Computed values

[DFT (r2SCAN)] tetragonal Sr₂Pd₄Sn₃Sb [P4̄m2]: principal component of the electric field gradient at the strontium site = -0.78 ×10²¹ V/m², asymmetry parameter η of the Sr EFG tensor = 0.57, Sr quadrupolar coupling constant CQ (absolute value) = 5.72 MHz, highest zero-field quadrupole resonance frequency of the Sr nuclei = 0.928 MHz, principal component of the electric field gradient at the antimony site = -18.1 ×10²¹ V/m², asymmetry parameter η of the Sb EFG tensor = 0.00